Calculated properties

amorphous InGaZnO4 with 6.9 OH per nm², O atom (in C4H13N2OZr; bonded to H and Zr; accepting an H bond from O) of the adsorbed product of the step O-Zr(NMe2)3* + H2O → O-Zr(NMe2)2(OH)* + HNMe2 (earlier: Zr(NMe2)4 binds at O-H and loses NMe2 as HNMe2), coverage 0.86 per nm² | r2SCAN on r2SCAN+rVV10 geometries (remark: one small patch, and a learned potential made the glass; the surface is metastable, as it has a lower form; the product may have lower forms) | ground-state q_Bader(O) -1.32 e | q_Bader(O) with the core hole (hole charge included) -0.98 e | extra electrons in the adsorbate's Bader volumes with the core hole relative to the ground state (overestimate of charge transfer) 0.18